Computed values

Within r2SCAN, LiMgTl (space group P6₃/mmc) is found to have an average volume of lithium atoms by Bader partitioning of 3.8 Å³, an average volume of magnesium atoms by Bader partitioning of 9.6 Å³ and an average volume of thallium atoms by Bader partitioning of 47.9 Å³.

Sr₂Ir₃AuSn₄ (space group P4̄m2) was studied in r2SCAN, where its average volume of strontium atoms by Bader partitioning equals 18.9 Å³, its average volume of iridium atoms by Bader partitioning equals 27.7 Å³, its average volume of gold atoms by Bader partitioning equals 25.0 Å³ and its average volume of tin atoms by Bader partitioning equals 21.0 Å³.

NiBi₃ (space group Im3̄) was studied in r²SCAN+rVV10, where its average volume of nickel atoms by Bader partitioning equals 14.8 Å³ and its average volume of bismuth atoms by Bader partitioning equals 31.1 Å³.

Within r²SCAN+rVV10, C₃H₄LiN₇O (space group P1̄) is found to have an average volume of lithium atoms by Bader partitioning of 3.2 Å³, an average volume of carbon atoms by Bader partitioning of 7.2 Å³, an average volume of oxygen atoms by Bader partitioning of 20.1 Å³, an average volume of nitrogen atoms by Bader partitioning of 13.5 Å³ and an average volume of hydrogen atoms by Bader partitioning of 3.3 Å³.